First-principles data

Mo4Ru6CoNi (Cm, no. 8), uniaxial strain ∥ [001]: +0.75% by r²SCAN+rVV10 → calculated band gap 0.00 eV
1T-NbSe2 (P-3m1, no. 164), uniaxial strain ∥ [11-20]: -2.4% by r²SCAN+D3(BJ) → DOS near E_F (about ±0.2 eV) 0.548 states/eV per atom, average electron speed at the Fermi level 4.894 10⁵ m/s, E_strained − E_unstrained 4.843 meV/atom, uniaxial stress (tension positive) -3.114 GPa
Mn3Au4In (I4/mmm, no. 139) by MACE-MPA-0 (machine-learned potential) (remark: not the ground state) → bulk modulus B 103 GPa
Ni4V2Ge5 (Ibam, no. 72), uniaxial strain ∥ [100]: -1% by r²SCAN+rVV10 → calculated band gap 0.00 eV
BeMg3S2Se2 (R3m) by PET-OMAD-S (machine-learned potential) → bulk modulus B 56 GPa
Ti2MnCdC (I4/mmm), on the lattice of Sc2MnCdC by GAM → calculated band gap 0.00 eV
KCdCO3H (P-6m2, no. 187) by LDA → formation energy from the elements -1.38 eV atom⁻¹
Ni12InSi3 (P4/mmm, no. 123) by SevenNet-0 (machine-learned potential) → G_Hill 56.57 GPa, Young's modulus E in the Hill approximation 154.3 GPa, elastic stiffness coefficient c11 243.5 GPa, elastic stiffness coefficient c12 162.0 GPa, elastic stiffness coefficient c13 159.9 GPa, elastic stiffness coefficient c33 245.4 GPa